Calculated properties

PBEsol run on In2PSb [P3m1], (11-20) surface, 4.4 Å film finished: conduction band minimum below the vacuum level = 3.69 eV
WC run on nickel chromium telluride NiCr2Te4 [C2/m, No. 12] (remark: doubtful: it includes the strain energy of another functional's geometry) finished: E_form = -0.11 eV/atom
PBEsol+D3 run on calcium cadmium fluoride CaCdF4 [Pmmn, No. 59], (100) surface, film thickness 5.8 Å finished: ionization energy = 6.56 eV
r2SCAN run on Lu8Te [P-62m], La substituting for Lu (13-fold site), 1 in 24 finished: density of states within about 0.4 eV of the Fermi energy = 0.937 states/eV per atom